First-principles data

GGA-PBEsol run on GeO2 in Pa-3 finished: bulk modulus B = 257 GPa; vs observed: GeO2 (amorphous): bulk modulus = 24 GPa (adiabatic)